Calculated properties

At the HSE06 hybrid DFT level, a neutral K-on-Au antisite (KAu) in RbKAuP in Amm2, #38 (supercell size: 32 atoms) shows a computed widest gap near the Fermi level of 1.169 eV and a computed gap between filled and empty levels of 1.169 eV.
According to HSE06 hybrid DFT, Be12Pd in I4/mmm, #139 has a density of states within about 0.4 eV of the Fermi level of 0.128 states/eV per atom.
At the HSE06 hybrid DFT level, Cu3AgCd2Ge2S4Se4 in C2 shows a computed band gap of 1.24 eV.
According to DFT (PBEsol), Fr3KBr2Cl2 in Cmmm, #65 has a mean electronic relative permittivity of 2.663 and a long-wavelength refractive index (mean over directions) of 1.632.
At the DFT (PBEsol) level, a thin (10-10)-oriented layer of Ca3RhIn3Ge2 (approximately 13 Å thick, indexed in the ordered unit cell, with Y on the outermost Ca sites) shows a mean distance to the nearest neighbour of 2.835 Å, a height between the outermost atoms of 11.01 Å and a distance from a replaced site to the nearest atom of the rest of the film of 2.735 Å.
At the vdW-DF3-opt2 level, Pd2Au7CuSn6 in Pm, #6 shows a density of states within about 0.4 eV of the Fermi level of 0.362 states/eV per atom.
At the HSE06 hybrid DFT level, an IrRhNi2(1 0 0) slab in I-4m2, #119 (film thickness 3.6 Å) shows a computed band gap of 0.00 eV.
According to SevenNet-l3i5 (machine-learned potential), Pd2AuAgSn4 in P-3m1, #164 has a lowest optical phonon at the zone centre (negative if imaginary) of 38.21 cm⁻¹.
At the SevenNet-l3i5 (machine-learned potential) level, Hf2TiSnTe2S6 in Pm, #6 (remark: doubtful: it includes the strain energy of another functional's geometry) shows an energy of mixing from Hf2TiSnS8 and Hf2TiSnTe8 in the P2/m structure of -19.46 meV/atom.
At the HSE06 hybrid DFT level, a CaIrIn2(0 1 0) slab in Cmcm, #63 (film thickness 10.4 Å) (remark: doubtful) shows a density of states within about 0.2 eV of the Fermi level of 0.328 states/eV per atom.
According to r2SCAN meta-GGA, NbW4Mo in C2/m, #12 has a density of states within about 0.2 eV of the Fermi level of 0.377 states/eV per atom.
According to r2SCAN meta-GGA, an Au5Zn4Al(1 1 0) slab in P4/mmm, #123 (film thickness 8.9 Å) has a surface energy of 0.80 J/m2.
At the DFT (PBEsol) level, a substitutional N impurity at the C site (NC) in Nb2GaC MAX phase in P63/mmc, #194 (on 1 of 8 sublattice sites) shows a substitution energy of -0.91 eV.
At the r2SCAN meta-GGA level, CaMgY2 in P4mm, #99 shows a lattice constant a of 3.663 Å and a lattice constant c of 9.728 Å.
At the PET-OMat-S (machine-learned potential) level, Ta2VFe in Pm-3m, #221 shows a Poisson's ratio (Hill average) of 0.344, a longitudinal speed of sound in a polycrystal of 4.731 km/s, a transverse speed of sound in a polycrystal of 2.307 km/s and an elastic Debye temperature of 312.9 K.
At the DFT (PBEsol) level, MgSc2Mn in P4/mmm, #123 shows a volume of 19.3 Å³/atom.